DFT results

Cd2PCl (P3m1), sheet, 2 layers
functional: PBE+D3(BJ)
remark: doubtful
work function: 4.53 eV

HgSO4 (Pmn21), (100) surface, 6.6 Å film
functional: PBE
ionization potential: 7.49 eV

ordered Si0.5Sn0.5 (P1)
functional: rVV10
density of states within about 0.4 eV of the Fermi level: 0.105 states/eV per atom

InTeI (P21/c), two-dimensional crystal, 2 layers thick
functional: PBE+rVV10L
electron affinity: 4.21 eV